Calculated properties

When the N_O defect in amorphous InGaZnO$_4$ with a low mass density of 4.75 g cm⁻³ (E$_F$ at CBM, vs. ½N$_2$ and ½O$_2$, original O-site coordination: 1 Ga (1.86 Å) + 3 Zn (1.96, 2.00, 2.07 Å)) is calculated with HSE06 (remark: a learned potential made the glass; not checked against measurements, and a related check on crystals missed; a single hole may be bound too weakly; one site in one model), the formation energy at charge 0 is 5.04 eV. When SiN(C(CH$_3$)(NCH$_3$))(CH$_3$) adsorbed on the Ru(10$\bar{1}$1) surface is calculated with RPBE//rev-vdW-DF2 (remark: the same calculation in rev-vdW-DF2 missed its lab check; some starts fell apart, so it may be short-lived), the formation energy with CH$_4$(g), NH$_3$(g), SiH$_4$(g) and H$_2$(g) as reference species is 3.24 eV.